| Crystal | Symmetry | Functional | ΔEf [eV per atom] |
|---|---|---|---|
| Rb2SnO2F2 | I4/mmm | r2SCAN+rVV10 | -2.4 |
| ordered Mg₀.₅Cd₀.₅VO₃ | No. 11 | DFT (r2SCAN) | -2.4 |
| NiZnF₅ | No. 15 | r2SCAN+U | -2.1 |
| Gd₂NH₂F | No. 164 | DFT (r2SCAN) | -1.8 |
| FeMoN2 | P63/mmc | DFT (r2SCAN) | -0.4 |
| VFe₂O₅ | No. 2 | DFT (r2SCAN) | -2.0 |
| Ta₂ScLi₂N₅ | No. 12 | DFT (r2SCAN) | -1.4 |
| LiFeC₂N₄ | No. 58 | DFT (r2SCAN) | -0.2 |
| P4N2H4S5 | P1 | r2SCAN+D4 | -0.3 |
| InCd₂AgSe₄ | No. 82 | r2SCAN+rVV10 | -0.6 |
| InV₂C | No. 194 | DFT (r2SCAN) | -0.4 |
| P₄N₄Br₈ | No. 82 | r2SCAN+rVV10 | -0.4 |